* amorphous InGaZnO4 of low density (5.24 g/cm³), O atom (bonded to 2 In and 1 Ga; to 2 In, 1 Ga and 1 Zn without the defect; 3.08 Å from the defect) at interstitial H (charge +1; as a hydroxyl; nearest metals In at 2.4 Å, In at 2.6 Å, Ga at 2.9 Å, Ga at 3.0 Å and Zn at 3.2 Å): r²SCAN (remark: such values missed their lab check; a learned potential made the glass) C_Q (e²qQ/h) of ¹⁷O 2.58 MHz, asymmetry parameter η of the electric field gradient tensor 0.37